Within r2SCAN + spin-orbit coupling, C15H11ClN4 in P-1 is found to have a magnitude of the valence-band spin splitting of 0.00 meV, a valence-band spin-splitting strength α_v of 0.00 eV Å, a SOC-induced conduction-band spin splitting of 0.00 meV and a linear spin-splitting coefficient of the conduction band of 0.00 eV Å.

ScIBr2 in C2/m was studied in r2SCAN + spin-orbit coupling, where its magnitude of the valence-band spin splitting equals 0.00 meV, its valence-band spin-splitting strength α_v equals 0.00 eV Å, its SOC-induced conduction-band spin splitting equals 0.00 meV and its linear spin-splitting coefficient of the conduction band equals 0.00 eV Å.

Nb2Cu3K3S8 in C2/c was studied in r2SCAN + spin-orbit coupling, where its magnitude of the valence-band spin splitting equals 0.00 meV, its valence-band spin-splitting strength α_v equals 0.00 eV Å, its SOC-induced conduction-band spin splitting equals 0.00 meV and its linear spin-splitting coefficient of the conduction band equals 0.00 eV Å.

Within r2SCAN + spin-orbit coupling, Rb2AgRhCl6 in Fm-3m is found to have a magnitude of the valence-band spin splitting of 0.00 meV, a valence-band spin-splitting strength α_v of 0.00 eV Å, a SOC-induced conduction-band spin splitting of 0.00 meV and a linear spin-splitting coefficient of the conduction band of 0.00 eV Å.

Within r2SCAN + spin-orbit coupling, C12H14I2N2O8 in P-1 is found to have a magnitude of the valence-band spin splitting of 0.00 meV, a valence-band spin-splitting strength α_v of 0.00 eV Å, a SOC-induced conduction-band spin splitting of 0.00 meV and a linear spin-splitting coefficient of the conduction band of 0.00 eV Å.

CuLi4NBr2 in Immm was studied in r2SCAN + spin-orbit coupling, where its magnitude of the valence-band spin splitting equals 0.00 meV, its valence-band spin-splitting strength α_v equals 0.00 eV Å, its SOC-induced conduction-band spin splitting equals 0.00 meV and its linear spin-splitting coefficient of the conduction band equals 0.00 eV Å.

Within r2SCAN + spin-orbit coupling, SnBa2S4 in P2_1/c is found to have a magnitude of the valence-band spin splitting of 0.00 meV, a valence-band spin-splitting strength α_v of 0.00 eV Å, a SOC-induced conduction-band spin splitting of 0.00 meV and a linear spin-splitting coefficient of the conduction band of 0.00 eV Å.

ordered Ge0.5Si0.5O2 in I-4 was studied in r2SCAN + spin-orbit coupling, where its magnitude of the valence-band spin splitting equals 9 meV and its SOC-induced conduction-band spin splitting equals 0.00 meV.

selenium disulphide in P1 was studied in r2SCAN + spin-orbit coupling, where its magnitude of the valence-band spin splitting equals 6 meV, its valence-band spin-splitting strength α_v equals 0.10 eV Å and its SOC-induced conduction-band spin splitting equals 35 meV.

C18H42O2OsP2 in P-1 was studied in r2SCAN + spin-orbit coupling, where its magnitude of the valence-band spin splitting equals 0.00 meV, its valence-band spin-splitting strength α_v equals 0.00 eV Å, its SOC-induced conduction-band spin splitting equals 0.00 meV and its linear spin-splitting coefficient of the conduction band equals 0.00 eV Å.

Within r2SCAN + spin-orbit coupling, AlTlO2 in R32 is found to have a magnitude of the valence-band spin splitting of 0.00 meV and a SOC-induced conduction-band spin splitting of 94 meV.

Within r2SCAN + spin-orbit coupling, RuYH5 in Immm is found to have a magnitude of the valence-band spin splitting of 0.00 meV, a valence-band spin-splitting strength α_v of 0.00 eV Å, a SOC-induced conduction-band spin splitting of 0.00 meV and a linear spin-splitting coefficient of the conduction band of 0.00 eV Å.

NaLiPbSe2 in C2/m was studied in r2SCAN + spin-orbit coupling, where its magnitude of the valence-band spin splitting equals 0.00 meV, its valence-band spin-splitting strength α_v equals 0.00 eV Å, its SOC-induced conduction-band spin splitting equals 0.00 meV and its linear spin-splitting coefficient of the conduction band equals 0.00 eV Å.

CuK2Cs3Sb2 in R-3m was studied in r2SCAN + spin-orbit coupling, where its magnitude of the valence-band spin splitting equals 0.00 meV, its valence-band spin-splitting strength α_v equals 0.00 eV Å, its SOC-induced conduction-band spin splitting equals 0.00 meV and its linear spin-splitting coefficient of the conduction band equals 0.00 eV Å.

Lu4Sc2C3S3 in C2/c was studied in r2SCAN + spin-orbit coupling, where its magnitude of the valence-band spin splitting equals 0.00 meV, its valence-band spin-splitting strength α_v equals 0.00 eV Å, its SOC-induced conduction-band spin splitting equals 0.00 meV and its linear spin-splitting coefficient of the conduction band equals 0.00 eV Å.

C9H13Ga in P-1 was studied in r2SCAN + spin-orbit coupling, where its magnitude of the valence-band spin splitting equals 0.00 meV, its valence-band spin-splitting strength α_v equals 0.00 eV Å, its SOC-induced conduction-band spin splitting equals 0.00 meV and its linear spin-splitting coefficient of the conduction band equals 0.00 eV Å.

ThS2Cl2 in C2/m was studied in r2SCAN + spin-orbit coupling, where its magnitude of the valence-band spin splitting equals 0.00 meV, its valence-band spin-splitting strength α_v equals 0.00 eV Å, its SOC-induced conduction-band spin splitting equals 0.00 meV and its linear spin-splitting coefficient of the conduction band equals 0.00 eV Å.

Within r2SCAN + spin-orbit coupling, NaTl2InBr6 in R-3 is found to have a magnitude of the valence-band spin splitting of 0.00 meV, a valence-band spin-splitting strength α_v of 0.00 eV Å, a SOC-induced conduction-band spin splitting of 0.00 meV and a linear spin-splitting coefficient of the conduction band of 0.00 eV Å.

KSnO5As in Pna2_1 was studied in r2SCAN + spin-orbit coupling, where its magnitude of the valence-band spin splitting equals 0.00 meV and its SOC-induced conduction-band spin splitting equals 0.00 meV.

RbCaZnBr5 in C2/c was studied in r2SCAN + spin-orbit coupling, where its magnitude of the valence-band spin splitting equals 0.00 meV, its valence-band spin-splitting strength α_v equals 0.00 eV Å, its SOC-induced conduction-band spin splitting equals 0.00 meV and its linear spin-splitting coefficient of the conduction band equals 0.00 eV Å.

SnCs2As2S6 in P-3m1 was studied in r2SCAN + spin-orbit coupling, where its magnitude of the valence-band spin splitting equals 0.00 meV, its valence-band spin-splitting strength α_v equals 0.00 eV Å, its SOC-induced conduction-band spin splitting equals 0.00 meV and its linear spin-splitting coefficient of the conduction band equals 0.00 eV Å.

Within r2SCAN + spin-orbit coupling, Ba4SiI4 in C2/m is found to have a magnitude of the valence-band spin splitting of 0.00 meV, a valence-band spin-splitting strength α_v of 0.00 eV Å, a SOC-induced conduction-band spin splitting of 0.00 meV and a linear spin-splitting coefficient of the conduction band of 0.00 eV Å.

Within r2SCAN + spin-orbit coupling, Cs2KYF6 in Fm-3m is found to have a magnitude of the valence-band spin splitting of 0.00 meV, a valence-band spin-splitting strength α_v of 0.00 eV Å, a SOC-induced conduction-band spin splitting of 0.00 meV and a linear spin-splitting coefficient of the conduction band of 0.00 eV Å.

Within r2SCAN + spin-orbit coupling, Ag2SnTeS2 in Imm2 is found to have a magnitude of the valence-band spin splitting of 20 meV, a valence-band spin-splitting strength α_v of 1.1 eV Å, a SOC-induced conduction-band spin splitting of 40 meV and a linear spin-splitting coefficient of the conduction band of 1.6 eV Å.

Within r2SCAN + spin-orbit coupling, C14H11KO4 in C2/c is found to have a magnitude of the valence-band spin splitting of 0.00 meV, a valence-band spin-splitting strength α_v of 0.00 eV Å, a SOC-induced conduction-band spin splitting of 0.00 meV and a linear spin-splitting coefficient of the conduction band of 0.00 eV Å.

Within r2SCAN + spin-orbit coupling, C7H6ClNS in P-1 is found to have a magnitude of the valence-band spin splitting of 0.00 meV, a valence-band spin-splitting strength α_v of 0.00 eV Å, a SOC-induced conduction-band spin splitting of 0.00 meV and a linear spin-splitting coefficient of the conduction band of 0.00 eV Å.

Within r2SCAN + spin-orbit coupling, VBiSrO5 in P-1 is found to have a magnitude of the valence-band spin splitting of 0.00 meV, a valence-band spin-splitting strength α_v of 0.00 eV Å, a SOC-induced conduction-band spin splitting of 0.00 meV and a linear spin-splitting coefficient of the conduction band of 0.00 eV Å.

cubic double perovskite TaScSr2O6 was studied in r2SCAN + spin-orbit coupling, where its magnitude of the valence-band spin splitting equals 0.00 meV, its valence-band spin-splitting strength α_v equals 0.00 eV Å, its conduction-band spin-orbit splitting Δ_SO equals 0.23 eV, its SOC-induced conduction-band spin splitting equals 0.00 meV and its linear spin-splitting coefficient of the conduction band equals 0.00 eV Å.

Within r2SCAN + spin-orbit coupling, Hf3TiO8 in P-1 is found to have a magnitude of the valence-band spin splitting of 0.00 meV, a valence-band spin-splitting strength α_v of 0.00 eV Å, a SOC-induced conduction-band spin splitting of 0.00 meV and a linear spin-splitting coefficient of the conduction band of 0.00 eV Å.

PdLaSbO6 in P312 was studied in r2SCAN + spin-orbit coupling, where its magnitude of the valence-band spin splitting equals 88 meV and its SOC-induced conduction-band spin splitting equals 22 meV.

InSeO4H in P-1 was studied in r2SCAN + spin-orbit coupling, where its magnitude of the valence-band spin splitting equals 0.00 meV, its valence-band spin-splitting strength α_v equals 0.00 eV Å, its SOC-induced conduction-band spin splitting equals 0.00 meV and its linear spin-splitting coefficient of the conduction band equals 0.00 eV Å.

C14H17F2NO4 in P-1 was studied in r2SCAN + spin-orbit coupling, where its magnitude of the valence-band spin splitting equals 0.00 meV, its valence-band spin-splitting strength α_v equals 0.00 eV Å, its SOC-induced conduction-band spin splitting equals 0.00 meV and its linear spin-splitting coefficient of the conduction band equals 0.00 eV Å.